Simulation summary

r2SCAN+rVV10 run on ZrO2 in space group Pca2₁ (No. 29), (001) film, biaxial in-plane strain of 0% finished: effective coordination number of zirconium = 6.8, mean bond distance of Zr to its bonded neighbours = 2.147 Å, effective coordination number of oxygen = 3.4, mean bond distance of O to its bonded neighbours = 2.145 Å